Simulation summary

[r²SCAN] wurtzite GaN (space group P63mc), F on N's site next to Mn on Ga's site, charge +2, Cs symmetry, atom: the defect's F, with 3 Ga and 1 Mn as neighbours: single-atom (Einstein) wavenumber (stiffest axis, with all other atoms held) = 249 cm-1, single-atom (Einstein) wavenumber (middle axis, with all other atoms held) = 247 cm-1, single-atom (Einstein) wavenumber (softest axis, with all other atoms held) = 241 cm-1